When Mn_Al (site 1 of 2) in Zr2Al4C5 (R-3m, no. 166) (1 out of 12) is calculated with DFT-PBEsol, the density of states within about 0.4 eV of the Fermi energy is 0.117 states/eV per atom, the spin polarization near the Fermi level is 9.20 %, the total spin magnetic moment of the cell is 1.999 μB and the largest on-site spin moment is 1.614 μB.
When IrCs2OCl5 (001) (Cmcm, no. 63) (t_film = 8.6 Å) is calculated with SevenNet-0 (machine-learned potential), the surface energy is 0.1 J m⁻².
We ran DFT-PBEsol on Sn_Ge in Rh2La5Ge (Fmmm, no. 69) (1 out of 4) and found that its density of states within about 0.4 eV of the Fermi energy is 0.924 states/eV per atom.
We ran DFT-PBEsol on In2Ag3LiBa2Ge2 (Pmm2, no. 25) and found that its cell volume per atom is 24 Å³ per atom.
We ran DFT-PBEsol on Mo3Nb2Ta (110) (P4/mmm, no. 123) (t_film = 9.0 Å) and found that its work function φ is 4.5 eV.
We ran EV93 on ZnCoY2 (Fm-3m, no. 225) and found that its density of states within about 0.4 eV of the Fermi energy is 0.748 states/eV per atom.
When a film, in (0001) orientation, of Zn2Co3Ge2 (thickness: approx. 13 Å, indexing: ordered cell, substitution: Cd for outermost Zn) is calculated with DFT (r2SCAN), the work function φ is 3.8 eV.
We ran MACE-MPA-0 (machine-learned potential) on a neutral O vacancy (next to 2 Mg and 2 Zr) in Mg2ZrO4 (C2/m) (42-atom cell, from the pure elements) and found that its E_form is 6.2 eV.
We ran rVV10 on S substituting for Te (site 2 of 3) in HfPt3Se5Te3 (P3m1) (1 in 9) and found that its substitution energy E_sub is -1.4 eV.
When ZnLa2Si (010) (P21/m, no. 11) (t_film = 8.2 Å) is calculated with hybrid DFT (HSE06), the work function φ is 2.5 eV.
We ran hybrid DFT (HSE06) on neutral H_i in PtRh9Ir2 (P4/mmm, no. 123) (48-atom simulation cell) (remark: doubtful: the result may have an error that comes from the set-up or the analysis) and found that its density of states within about 0.4 eV of the Fermi energy is 0.912 states/eV per atom.
We ran hybrid DFT (HSE06) on Sn_Si in hexagonal Ti5Si3 (1 out of 12) and found that its substitution energy E_sub is 1.6 eV.
We ran hybrid DFT (HSE06) on neutral V_Ni (site 2 of 4) in Ni8Y3Mg (Cm, no. 8) (36 atoms per supercell, pure elements as reference) (remark: doubtful: it includes the strain energy of another functional's geometry) and found that its E_form is 1.8 eV.
When L12 Ru3Nb (Pm-3m, no. 221) is calculated with DFT-PBEsol, the density of states within about 0.4 eV of the Fermi energy is 1.092 states/eV per atom.
We ran DFT (r2SCAN) on W_Ti in RhTiAs (P31m, no. 157) (1 out of 9) and found that its substitution energy E_sub is 2.7 eV.
When CuAgSb (001) (P4/nmm, no. 129) (t_film = 12.6 Å) is calculated with vdW-DF3-opt2, the work function φ is 4.7 eV.
When neutral V_Al (11-fold site) in Al8Cu3Ag2 (Cmmm, no. 65) (26 atoms per supercell, pure elements as reference) is calculated with hybrid DFT (HSE06) (remark: doubtful: it includes the strain energy of another functional's geometry), the E_form is 0.4 eV.
We ran WC on the (001) surface of SiN2 (Pa-3) (4.4 Å film) and found that its surface energy is 2.3 J m⁻².
We ran HSEsol on Sn_Sb in CuBaSb (P63/mmc, no. 194) (1 out of 8) and found that its calculated energy of the lowest unoccupied state relative to the highest occupied state is 0.000 eV.
When Sn2AgAuCo (P3m1, no. 156) is calculated with SevenNet-0 (machine-learned potential) (remark: doubtful: it relaxed to a cell whose proportions differ from the given one's by over 8%), the elastic tensor component C11 is 76.35 GPa, the elastic tensor component C12 is 124.1 GPa, the elastic tensor component C13 is 76.68 GPa, the elastic tensor component C33 is 89.51 GPa and the elastic tensor component C44 is 18.63 GPa.
When Th2NBiS (I-4m2, no. 119) is calculated with DFT-PBEsol, the calculated bandgap is 0.0 eV.
When Ba2Te2Se3S (Amm2, no. 38) is calculated with DFT (LDA), the density of states within about 0.4 eV of the Fermi energy is 0.258 states/eV per atom.
We ran r2SCAN+rVV10 on NiPt2Co2Fe5 (110) (P4mm, no. 99) (t_film = 5.7 Å) and found that its work function φ is 4.9 eV.
When Cd_Bi in GeBi2Te4 (R-3m, no. 166) (1 out of 8) is calculated with optB86b-vdW (remark: doubtful: it includes the strain energy of another functional's geometry), the substitution energy E_sub is 0.3 eV.